First-principles data

At the LAK on r2SCAN geometries level, an In atom (bonded to 5 O at 2.05 to 2.25 Å) in amorphous InGaO_x (In/Ga = 1/1) (pristine structure from quench run 1) (remark: such values missed their lab check, which had only other elements; a learned potential made the glass) shows a ¹¹⁵In NMR quadrupolar coupling parameter C_Q of 338 MHz.
At the r2SCAN on r2SCAN+rVV10 geometries level, an O atom (in C5MoO5; bonded to C, and to 2 W of the surface) of the adsorbed product of the step Mo(CO)6 → Mo(CO)5* + CO* on bare W(110) (coverage 0.88 per nm²) (remark: the product may have lower forms) shows an initial-state Bader charge of O (no core hole) of -1.12 e, a final-state partial charge on O from Bader analysis, including the charge of the core hole of -0.74 e and a core-hole-induced increase in the adsorbate's Bader electron count (overestimates CT) of 0.79.
At the HSE06 on r2SCAN geometries level, an O atom (bonded to 1 In, 1 Ga and 1 Zn; to 2 In, 1 Ga and 1 Zn without the defect; 3.02 Å from the defect) at an O vacancy holding one H (charge +1; as H on metal; the missing O was bonded to 1 In and 3 Zn; nearest metals Zn at 1.9 Å, Zn at 2.3 Å, In at 2.6 Å, Zn at 2.9 Å and Ga at 3.2 Å) in a-InGaZnO4 obtained at a quenching rate of 270 K ps⁻¹ (remark: such values missed their lab check; a learned potential made the glass; includes a lasting rearrangement of the glass) shows a ¹⁷O quadrupole coupling constant (C_Q) of 3.06 MHz.
According to r2SCAN meta-GGA, an O atom (bonded to 3 In; to 4 In without the defect; 3.29 Å from the defect) at an O vacancy holding two H (charge 0; as two H on metals; the missing O was bonded to 3 In and 1 Ga; nearest metals Ga at 1.8 Å, In at 2.3 Å, In at 2.7 Å, In at 2.7 Å and In at 3.4 Å) in amorphous multicomponent oxide with In, Ga and Zn cations in a mole ratio of 3:1:1 (remark: not checked against measurements; a learned potential made the glass; with the core hole its sign may differ) has an initial-state ΔBE(O 1s) vs. the O mean in the defect-free film of -0.37 eV and an O 1s binding energy shift in the initial-state approximation, relative to the same atom without the defect of -0.35 eV.
According to r2SCAN+rVV10, a freestanding HfO2 membrane with (101) faces and 6 cation layers, derived from the tetragonal P42/nmc polymorph (indexed on a 3.6 × 3.6 × 5.2 Å cell, bare, doped with 1 Al for Hf and 1 F for O per 45 Å² cell, dopants in the outermost cation layer) (remark: this method missed its lab check; the doped film is only metastable; the doped film is only metastable with the dopants in the middle) has an E(Al in the given layer) − E(Al at the film center) of -1.035 eV per Al.
According to r2SCAN meta-GGA, an extra Al atom in porous organosilicate glass (SiCOH) with two methyl groups to three Si (charge state +2, E_F at midgap, averaged over the lowest-energy site of each cell) (remark: not checked against measurements; the glass is a bond-switching model) has an E_sol (ref. bulk Al) of 3.76 eV and a formation energy with μ_Al set to the energy of an isolated Al atom of 0.17 eV.
At the HSE06 hybrid DFT level, a substitutional Co impurity at the Al site in corundum (Al2O3) (most stable configuration of each charge state) (remark: the supercell may bias an open shell's anisotropy; not checked against measurements) shows a ∂E^f/∂ε_biax, (001) plane, tensile ε > 0, q = +1, E_F = VBM of 78 meV/% and a strain coefficient of the formation energy for uniaxial stress along [100], tension positive, charge state q = +1, E_F = VBM of 27 meV/%.
At the ωB97M-V//ωB97X-D3(BJ) level, gaseous Ga(O)H (name: hydridooxogallium) (remark: not checked against measurements) shows a vertical IP of 9.96 eV, an IP_ad of 9.73 eV, an electron affinity E(optimized neutral) − E(optimized anion) of 0.74 eV and an anion vertical electron detachment energy (VEDE) of 1.71 eV.
At the r2SCAN meta-GGA level, an O atom (bonded to 2 In and 2 Zn; 3.08 Å from the defect) at interstitial H (charge -1; as a hydroxyl; nearest metals In at 2.6 Å, In at 2.6 Å, Zn at 2.7 Å, In at 2.7 Å and In at 2.9 Å) in amorphous InZnO_x (In/Zn = 1/1) (remark: not checked against measurements; a learned potential made the glass; it may ionize in a larger cell; metals trap two of the electrons, and in HSE06 such forms are almost never as stable as charge +1; without the cell's charged background, about 0.2 eV higher per unit of positive charge; with the core hole its sign may differ) shows an initial-state ΔBE(O 1s) vs. the O mean in the defect-free film of -0.06 eV and an O 1s binding energy shift in the initial-state approximation, relative to the same atom without the defect of -0.15 eV.
According to HSE06-D3(BJ)//r2SCAN+rVV10, the reaction O-H* + HfCp2Me2 → O-Hf(C5H5)Me2* + CpH (HfCp2Me2 = bis(cyclopentadienyl)dimethylhafnium) on hydroxylated m-ZrO2(-111) with 4.5 bridging OH/nm² (surface cell area 1.33 nm²) (remark: r2SCAN+rVV10 missed its lab check on barriers; a lower path may exist; includes a rearrangement of the surface) has a surface reaction barrier starting from the adsorbed state of 0.73 eV.
At the r2SCAN meta-GGA level, a freestanding NW (wire axis ∥ [100], D = 0.45 nm) of orthorhombic PtSi (Pnma, No. 62) (6-atom Pt3Si3 repeat unit, axial transport at 300 K) (remark: not checked against measurements; partly reconstructed from the ideal cut) shows a ballistic conductance G_b with E_F shifted by -0.2 eV of 0.207 G₀, a ballistic conductance G_b with E_F shifted by -0.1 eV of 0.0054 G₀, a ballistic conductance G_b with E_F shifted by +0.1 eV of 0.0061 G₀ and a ballistic conductance G_b with E_F shifted by +0.2 eV of 0.227 G₀.
According to PBE0-D3(BJ)//ωB97X-D3(BJ), the gas-phase dissociation AlMe2(vinyl) → AlMe2 + C2H3 (remark: not checked against measurements) has a bond dissociation energy (BDE) at 0 K of 3.74 eV.
According to r2SCAN meta-GGA, a Ga atom (bonded to 4 O; 3.74 Å from the defect) at interstitial H (charge +1; as a hydroxyl; nearest metals Ga at 2.4 Å, Ga at 2.5 Å, Ga at 2.7 Å, Ga at 3.1 Å and Ga at 3.3 Å) in Ga2O3 (amorphous) (remark: such values missed their lab check; a learned potential made the glass; includes a lasting rearrangement of the glass; the sign means little, as η is near 1) has a ⁷¹Ga quadrupole coupling C_Q (eQV_zz/h) of 20.4 MHz and an electric field gradient asymmetry parameter of 0.92.
According to scalar-relativistic MP2, the phosphorus–hafnium neutral-atom pair in isolation (lowest state found, classical two-body scattering using the repulsive portion of V(R), COM collision energy) (remark: not checked against measurements; less sure, as one determinant describes the pair poorly) has a diffusion cross section at 100 eV of 3.96 Å², a diffusion cross section at 300 eV of 2.44 Å² and a diffusion cross section at 1000 eV of 1.27 Å².
At the r2SCAN-D4//ωB97X-D3(BJ) level, the gas-phase dissociative ionization e⁻ + Ga(EtCp)Me → Ga(EtCp)⁺ + CH3 + 2 e⁻ (remark: not checked against measurements) shows a thermochemical threshold at 0 K of 8.12 eV.
At the TASK level, O vacancy with added N near the amorphous HfO2/amorphous In2O3 interface (within non-crystalline HfO2, 1.0 Å from interface no. 1) (remark: one site in one model; shallow levels aren't counted; includes a wider rearrangement of the stack) shows a stable charge state at the a-In2O3 VBM of 4 e and a charge state of lowest formation energy at the conduction band minimum of amorphous In2O3 of -1 e.
According to HISS, an O vacancy with added F near the interface of amorphous SiO2 on amorphous InGaZnO4 (1.3 Å into the amorphous InGaZnO4 from interface 1) (remark: one site in one model; a lower structure may be missing; not checked against measurements) has an energy released on binding a free F atom, with the Fermi level at the valence-band maximum of amorphous InGaZnO4 of 2.11 eV and an energy released on binding a free F atom, with the Fermi level at mid-gap of amorphous InGaZnO4 of 3.89 eV.
According to rev-vdW-DF2, the reaction IrCp(CO)2(g) + 5 O2(g) → Ir(s) + 5 CO2(g) + 2 CO(g) + 5/2 H2(g) (remark: this method missed its lab check, putting depositions too far uphill) has a reaction energy without zero-point or thermal corrections of -19.17 eV, a free energy of reaction, ΔG_r, at 200 °C and a partial pressure of 1 bar for each gas of -21.52 eV, a free energy of reaction, ΔG_r, at 300 °C and a partial pressure of 1 bar for each gas of -21.93 eV and a free energy of reaction, ΔG_r, at 400 °C and a partial pressure of 1 bar for each gas of -22.35 eV.
At the rev-vdW-DF2 level, SiH adlayer on the Si-terminated TaSi2 (10-12) facet (supercell area of 1.53 nm²) (remark: not checked against measurements; the surface itself rearranges) shows an average formation energy per adsorbate at a coverage of 7.9 nm⁻², relative to gas-phase SiH4 and H2 of -0.53 eV and an average formation energy per adsorbate at a coverage of 11.8 nm⁻², relative to gas-phase SiH4 and H2 of -0.31 eV.
According to r2SCAN+rVV10, a Ge dangling bond (backed by two Si and one Ge) near the interface of SiO2 on relaxed Si0.5Ge0.5(001) (1.4 Å into the Si0.5Ge0.5 from interface 1, total charge 0, reaction: Ge• + H2 → Ge-H + H) (remark: one path at one site in one model; the released atom ends up bonded, not free; the same calculation in HSE06 missed its lab check) has a forward activation energy of 1.31 eV, a barrier height for the reverse reaction of 0.91 eV and a ΔE_rxn of 0.40 eV.
According to r2SCAN+rVV10, the band of the Si-H stretch of SiH bonded to three Si (3 modes per cell) at the reacting site after the step Si-H* + SiCl4 → Si-SiCl3* + HCl on 2×1-reconstructed (100) face of silicon with one hydrogen atom chemisorbed on every dimer atom (1.2 nm² surface cell) (remark: the product may have lower forms) has a harmonic wavenumber of the lowest mode in the band of 2178 cm⁻¹ and a harmonic vibrational frequency of the band's highest mode of 2193 cm⁻¹.
According to rev-vdW-DF2, CH4 on the Al-terminated (110) surface of Al3Ta has a C–H bond distance in the adsorbate of 1.10 Å.
According to r2SCAN+rVV10, initially bare bixbyite Y2O3(111), after adsorbing 1.5 HCl per nm² (1.94 nm² cell) has a no. of broken back bonds (whole cell) of 0.0.
According to PBE0-D3(BJ)/SMD//B3LYP-D4, the aqueous Si(OH)3-OSi(OH)3 + F⁻ reaction (Si–O cleavage, SiO2 cluster model) (associative attack at 1 molar etchant, with 4 more water molecules included explicitly) (remark: this method missed its lab check; the change with temperature is unreliable) has a log10(k_Eyring/s⁻¹) per bond at 80 °C with 1 mol/L etchant of 3.4.
At the r2SCAN meta-GGA level, an O atom (bonded to 1 In and 3 Zn; 3.35 Å from the defect) at an O vacancy (charge +2; the missing O was bonded to 4 Zn; nearest metals Zn at 2.1 Å, Zn at 2.5 Å, Zn at 2.6 Å, Zn at 2.7 Å and Zn at 3.7 Å) in amorphous InZnO_x (In/Zn = 1/5) (remark: not checked against measurements; a learned potential made the glass; includes a lasting rearrangement of the glass; without the cell's charged background, about 0.2 eV higher per unit of positive charge; with the core hole its sign may differ) shows an initial-state ΔBE(O 1s) vs. the O mean in the defect-free film of 0.77 eV and an O 1s binding energy shift in the initial-state approximation, relative to the same atom without the defect of 0.47 eV.
At the RPBE//rev-vdW-DF2 level, an adlayer of atomic Zr on Si-terminated ZrSi2(021) (axes c < a < b) (0.92 nm² cell) (remark: not checked against measurements; the surface itself rearranges; at best metastable in rev-vdW-DF2; may be far too high, as forms that rebuild the surface were set aside) shows an average formation energy per adsorbate at a coverage of 13.1 nm⁻², relative to bulk Zr of 0.00 eV.
At the DFT (PBEsol) level, the Cu-decorated (21-31) twin boundary of hcp-Ru (solute coverage 1.07 atoms/nm²) (remark: the same calculation in r2SCAN missed its lab check) shows a segregation energy at the most favorable segregation site, referenced to the lowest-energy bulk Ru site (negative means segregation is favorable) of -0.74 eV.
At the harmonic transition-state theory on optB88-vdW//rev-vdW-DF2 level, the elementary step CH2* + * → CH* + H* on Rh(211) (remark: the same calculation in rev-vdW-DF2 missed its lab check on barriers) shows a log10(k_1/s⁻¹), forward step, T = 200 °C of 10.2, a log10(k_1/s⁻¹), forward step, T = 300 °C of 10.7, a log10(k_1/s⁻¹), forward step, T = 400 °C of 11.0 and a base-10 logarithm of the per-site reverse rate constant in s⁻¹ at 300 °C and unit coverages of 6.5.
According to HSE06-D3(BJ)//r2SCAN+rVV10, the reaction O-H* + Hf(NMe2)4 → O-Hf(NMe2)3* + HNMe2 (Hf(NMe2)4 = tetrakis(dimethylamido)hafnium) at a full inhibitor layer of chlorotrimethylsilane (bound by SiMe3Cl + H* → SiC3H9* + HCl; 2.5 per nm²), less one molecule per cell, on amorphous HfO2 surface bearing 6.7 OH groups per nm² (surface cell area 1.19 nm²) (remark: not checked against measurements; from a constrained structure, not a true saddle; one patch of a glass that a learned potential made) has a ΔE‡ relative to the separated reactants of -1.22 eV and a ΔE‡ shift of the TS level by the inhibitor (inhibited − uninhibited, best site on each) of 0.84 eV.
According to DFT-LDA, monoclinic (P21/c) HfO2 with Al on 12.5% of the cation sites and compensating vacancies on 3.12% of the O sites, with the dopants clustered on neighbouring sites (no applied stress or strain, modeled with a Hf28Al4O62 cell) (remark: not checked against measurements) has a tr(ε_∞)/3 of 4.77.
At the optB88-vdW//rev-vdW-DF2 level, AlCl3 on Mo(111) (remark: the same calculation in rev-vdW-DF2 missed its lab check on binding energies) shows a harmonic ΔG_ads at 200 °C, 10 Pa of -2.54 eV, a harmonic ΔG_ads at 300 °C, 10 Pa of -2.28 eV and a harmonic ΔG_ads at 400 °C, 10 Pa of -2.03 eV.
At the r2SCAN meta-GGA level, Cl on O's site in amorphous In-Zn oxide (In:Zn = 1:2) (at an O site originally bonded to Zn at 1.87 Å, Zn at 1.89 Å, In at 2.13 Å, Fermi level at the conduction band minimum, against ½Cl2 and ½O2) (remark: a learned potential made the glass; not checked against measurements; one site in one model) shows a defect formation energy E^f[X^q] for q = +1 of 0.52 eV.